Calculated properties

At the r²SCAN+rVV10 level, an unsupported 6-cation-layer (001) slab cleaved from ferroelectric o-HfO2 (Pca21) ([001] polar axis, 1×2 in-plane cell, 2 OH⁻ per 52 Å² cell bound to the positive side, each balanced by one H⁺ bound to the negative side) (remark: not checked against measurements) shows an avg. OH–cation bond length (CN 2, negative polar face) of 2.24 Å and an average Bader charge of OH coordinated to 2 cations on the negatively polarized surface of -0.71 e.